First-principles data

Q: What does MACE-MPA-0 (machine-learned potential) give for SrGaBS₄ (P4/nbm, #125)?
A: The average volume per atom is 22.5 Å³ per atom.

Q: What does N12 give for TiVSi (P4/nmm, #129)?
A: The average volume per atom is 14.1 Å³ per atom.

Task: estimate the DD-RSH-CAM+SOC result for LuGaO₃ (R32, #155).
Answer: calculated minimum direct energy gap 6.459 eV

Task: estimate the AM05 result for TaIrRhAl (R3m, #160).
Answer: density of states N(E) averaged over approximately EF ± 0.4 eV 0.891 states/eV per atom

Task: estimate the DFT-PBEsol result for HfAgZn₂ (Immm, #71).
Answer: average volume per atom 16.0 Å³ per atom

Q: What does DFT-PBEsol give for Mg₃Ni₂Pd₄Sb₃ (Imm2, #44)?
A: The average volume per atom is 16.0 Å³ per atom.

Task: estimate the HISS+SOC result for B₂PSb (R3m, #160).
Answer: average volume per atom 14.5 Å³ per atom

Task: estimate the HISS result for CaZnGe (Cmcm, #63).
Answer: average volume per atom 21.9 Å³ per atom